At the DFT-r2SCAN level, LiBa3RuO6 (R-3c) shows a computed energy band gap of 1.64 eV.

At the DFT-r2SCAN level, Ag3AlGe2 (Imma) shows a computed energy band gap of 0.00 eV.

At the DFT-HSE06 level, ZnInPTe (P3m1) shows a computed energy band gap of 1.29 eV.

At the DFT-r2SCAN level, ZrO2 (P2_1/m) (no spin) shows a computed energy band gap of 4.79 eV. Measurements on ZrO2 (phase not stated) find a band gap of 5.8 eV (gate oxide).